First-principles data

CsTl₂WCl₈ (P2/m) was studied in r2SCAN+U+rVV10 shifted to the HSE06 gap, where its refractive index at 589 nm (at 40° from c) equals 1.94, its refractive index at 589 nm (along b) equals 2.12 and its refractive index at 589 nm (at 19° from a) equals 2.10.
Within r2SCAN+rVV10 shifted to the HSE06 gap, BeSnSb₂ (I4̄2d) is found to have a refractive index at 589 nm (across c) of 5.19 and a refractive index at 589 nm (along c) of 4.31.
RaCr₂(P₂O₇)₂ (P1̄) was studied in r2SCAN+U shifted to the HSE06 gap, where its refractive index at 589 nm (at 30° from c) equals 1.67, its refractive index at 589 nm (at 56° from b) equals 1.69 and its refractive index at 589 nm (at 36° from b) equals 1.70.
Na2MoTe4O12 (C2/c) was studied in r2SCAN shifted to the HSE06 gap, where its refractive index at 589 nm (along b) equals 2.12, its refractive index at 589 nm (at 11° from a) equals 2.18 and its refractive index at 589 nm (at 25° from c) equals 2.26.